DFT results

amorphous SiO2 surface with an OH density of 4.1 nm⁻², HfCl4 adsorbed on a full inhibitor layer of methanesulfonic acid (bound by MeSO3H + OH* → CH3SO3* + H2O; 3.4 per nm²), A = 1.45 nm² per cell
functional: transition-state theory on optB88-vdW//r²SCAN+rVV10
remark: not checked against measurements; one patch of a glass that a learned potential made; the slab has a lower form; with estimated vibrations
kB T² d ln k_des/dT for molecular desorption at 250 °C: 1.23 eV
150 °C rate constant for desorption as the intact molecule, as log10(k/s⁻¹): 4.1
250 °C rate constant for desorption as the intact molecule, as log10(k/s⁻¹): 6.9
350 °C rate constant for desorption as the intact molecule, as log10(k/s⁻¹): 8.8